Computed values

DFT-LDA gives the chalcopyrite silver gallium diselenide (110) surface (t_film = 6.3 Å) a surface formation energy of 0.44 J/m^2.
optB88-vdW gives the (110) surface plane of LiRuGa2 intermetallic (Fm-3m) (t_film = 10.7 Å) (remark: doubtful: it includes the strain energy of another functional's geometry) a surface formation energy of 1.08 J/m^2.
PW91 gives the titanium mononitride (001) surface (t_film = 4.2 Å) (remark: doubtful: it includes the strain energy of another functional's geometry) a surface formation energy of 1.32 J/m^2.
r²SCAN gives the Ga4CdAs4S (11-20) surface (R3m) (t_film = 6.0 Å) a surface formation energy of 0.69 J/m^2.
PBEsol+D3(BJ) predicts that the Ga2NAs (11-20) surface (P3m1) (t_film = 3.6 Å) (remark: doubtful: it includes the strain energy of another functional's geometry) has a surface formation energy of 0.55 J/m^2.
PET-OMat-S (machine-learned potential) gives the (101) surface of L10 NiFe (P4/mmm) (6.1 Å film) a surface formation energy of 2.16 J/m^2.
vdW-DF-C09 gives the (10-10) surface plane of HfZr2N3 (hafnium zirconium nitride) (P-3m1) (t_film = 11.1 Å) (remark: doubtful: it includes the strain energy of another functional's geometry) a surface formation energy of 3.15 J/m^2.
PET-OMat-S+D3(BJ) (machine-learned potential) predicts that the (11-20) surface of LiNbO3-type ZnGeO3 (R3c) (5.1 Å film) has a surface formation energy of 1.22 J/m^2.
DFT-LDA predicts that the B2 cobalt aluminide (110) surface (t_film = 10.1 Å) (remark: doubtful: it includes the strain energy of another functional's geometry) has a surface formation energy of 2.55 J/m^2.
DFT-LDA predicts that the (11-20) surface plane of MgNiO2 (magnesium nickel oxide) (R-3m) (t_film = 4.5 Å) (remark: doubtful: it includes the strain energy of another functional's geometry) has a surface formation energy of 2.15 J/m^2.
DFT-LDA predicts that the silicon dioxide (010) surface (Cc) (t_film = 4.3 Å) has a surface formation energy of 0.67 J/m^2. In the lab, SiO2 (amorphous) shows a mean surface energy of 0.26 J/m² (296 K, total surface energy (enthalpy), heat of solution).
GGA-PBE gives the GaInAsSb (11-20) surface (R3m) (t_film = 8.8 Å) a surface formation energy of 0.43 J/m^2.
GGA-PBE predicts that the (100) surface of TiGeSb (P4/nmm) (3.7 Å film) (remark: doubtful: it includes the strain energy of another functional's geometry) has a surface formation energy of 1.04 J/m^2.
EAM (force field) gives the (101) surface of Ta2Co (I4/mcm) (3.9 Å film) a surface formation energy of 2.29 J/m^2.
r²SCAN predicts that the In3P2As (010) surface (Imm2) (t_film = 12.6 Å) has a surface formation energy of 0.71 J/m^2.
PET-OMat-S (machine-learned potential) gives the NiCoGeSi3 (11-20) surface (R3m) (t_film = 7.7 Å) a surface formation energy of 1.28 J/m^2.